DFT results

compound	case	method	remark	core-level Cu 2p3/2 binding energy (from the Fermi level, calibrated to one measured line) [eV]	core-level Cu 2p3/2 binding-energy shift (relative to the substrate's own line) [eV]
uncovered (111) face of copper	surface Cu atom (bonded to 9 Cu, and to C of the adsorbate; 0.1 Å above the adsorbate-free surface's top heavy atom; one of 2 alike) beside intact adsorbed CoCp(CO)2, coverage 1.14 × 10¹⁴ cm⁻²	RPBE ΔSCF on r2SCAN+rVV10 geometries	its lab check passed, but had no case like this	933.13	0.32